Q: What does r2SCAN meta-GGA give for Al5Ir4Co [P4/mmm, No. 123]?
A: The calculated density is 12.27 g/cm³, the E_coh is 6.07 eV per atom and the total density of states (TDOS) at E_F is 0.16 per eV per atom.

Q: What does rev-vdW-DF2 give for silver tetrachloroaurate (AgAuCl4) [I4/m, No. 87]?
A: The calculated density is 5.14 g/cm³.

Q: What does r2SCAN meta-GGA give for MnBaAs2 [P21/m, No. 11]?
A: The calculated density is 5.50 g/cm³, the energy relative to competing phases is 22 meV atom⁻¹, the E_coh is 3.72 eV per atom and the total density of states (TDOS) at E_F is 0.05 per eV per atom.

Task: estimate the r2SCAN meta-GGA result for Li3ScO3 [P-31m].
Answer: calculated density 2.84 g/cm³ and E_coh 5.07 eV per atom

Q: What does DFT (PBE) give for Eu2PF2 [P-3m1, No. 164]?
A: The calculated density is 6.17 g/cm³, the energy relative to competing phases is -3 meV atom⁻¹, the E_coh is 4.67 eV per atom and the total density of states (TDOS) at E_F is 1.43 per eV per atom.

Task: estimate the r2SCAN meta-GGA result for CsHSO4 [P1].
Answer: calculated density 3.35 g/cm³ and E_coh 4.14 eV per atom
Measurements on CsHSO4 (P21/c) find a density of 3.352 g/cm³ (289 K).

Q: What does DFT (PBE) give for BeCo4Mn2Si [P4/mmm, No. 123]?
A: The calculated density is 7.48 g/cm³, the energy relative to competing phases is 11 meV atom⁻¹, the E_coh is 4.81 eV per atom and the total density of states (TDOS) at E_F is 0.43 per eV per atom.

Q: What does DFT (PBE) give for Li2GeTeO6 [R3, No. 146]?
A: The calculated density is 4.71 g/cm³, the energy relative to competing phases is -21 meV atom⁻¹ and the E_coh is 4.38 eV per atom.

Q: What does r2SCAN meta-GGA give for CoMnO5As [C2/c, No. 15]?
A: The calculated density is 4.71 g/cm³, the energy relative to competing phases is 36 meV atom⁻¹ and the E_coh is 4.67 eV per atom.

Task: estimate the r2SCAN+U result for UGeO4 [I41/a].
Answer: calculated density 8.47 g/cm³ and energy relative to competing phases 2 meV atom⁻¹

Task: estimate the r2SCAN+rVV10 result for Ni10Na3O20 [P2/m, No. 10].
Answer: calculated density 4.34 g/cm³, energy relative to competing phases 4 meV atom⁻¹ and E_coh 4.50 eV per atom

Task: estimate the r2SCAN+rVV10 result for CaBeO4H4 [Cc, No. 9].
Answer: calculated density 2.40 g/cm³, energy relative to competing phases 41 meV atom⁻¹ and E_coh 4.60 eV per atom

Task: estimate the r2SCAN+U+rVV10 result for FeBr2F [C2/c, No. 15].
Answer: calculated density 4.29 g/cm³ and energy relative to competing phases 104 meV atom⁻¹

Q: What does DFT (PBE) give for Hf3N4 [Cm]?
A: The calculated density is 7.64 g/cm³, the energy relative to competing phases is 176 meV atom⁻¹ and the E_coh is 7.17 eV per atom.
As measured, Hf3N4 (cubic (c-Hf3N4), I-43d) has a density of 13.06 g/cm³.

Q: What does r2SCAN+rVV10 give for Rb3(OH)3·2H2O [Cm, No. 8]?
A: The calculated density is 3.04 g/cm³, the energy relative to competing phases is 22 meV atom⁻¹ and the E_coh is 3.54 eV per atom.

Q: What does r2SCAN meta-GGA give for TaWC2 [R3m]?
A: The calculated density is 15.07 g/cm³, the E_coh is 8.13 eV per atom and the total density of states (TDOS) at E_F is 0.231 per eV per atom.